First-principles data

HISS run on tungsten on gallium's site with extra fluorine near the interface of amorphous SiO2 on amorphous InGaZnO4, model 2, a-InGaZnO4 side of interface 1, d = 4.0 Å (remark: one site in one model; shallow levels aren't counted; includes a wider rearrangement of the stack) finished: stable charge state q for any E_F in the a-InGaZnO4 gap = 2 e